{"compound": "Cs₂Rb₂CdP₂", "space_group": "R3̄m, #166", "method": "HSE06", "calculated smallest valence-to-conduction band gap at the same k-point [eV]": 1.522}